1. bare (0001)-oriented ruthenium surface, Cl atom (bonded to 3 Ru of the surface; one of 4 alike) of reacted SnCl4 (split into Sn (on Ru) and 4 × Cl (on Ru)), areal coverage of 0.99 per square nanometer: r2SCAN ΔSCF on r2SCAN+rVV10 geometries (remark: its lab check passed, but had no case like this; other products may be lower) core-level Cl 2p3/2 binding energy (from the Fermi level, calibrated to one measured line) 198.80 eV
2. silanol-terminated SiO₂ (α-cristobalite, (101) face) with 4.9 single ≡Si–OH sites per nm², Cl atom (in Cl3H3HfO4Ta; bonded to Hf; accepting an H bond from O; one of 3 alike) of the adsorbed product of the step Ta-O-H* + HfCl4 → Ta-O-HfCl3* + HCl (earlier: TaCl5 binds at O-H and loses Cl as HCl, then H2O replaces the grafted group's Cl with OH, releasing HCl (four times)), areal coverage of 0.61 per square nanometer: HSE06 ΔSCF on r2SCAN+rVV10 geometries (remark: its lab check passed, but had no case like this; the product may have lower forms) core-level Cl 2p3/2 binding energy (from the vacuum level of the adsorbate-free surface, calibrated to one measured line) 204.47 eV
3. (2×1)-reconstructed Si(100) surface with each dimer atom capped by one Cl, surface Cl atom (bonded to Si, and to Al of the adsorbate; 0.1 Å below the adsorbate-free surface's top heavy atom) beside intact adsorbed AlCl3, areal coverage of 0.85 per square nanometer: HSE06 ΔSCF on r2SCAN+rVV10 geometries (remark: its lab check passed, but had no case like this) core-level Cl 2p3/2 binding energy (from the vacuum level of the adsorbate-free surface, calibrated to one measured line) 205.16 eV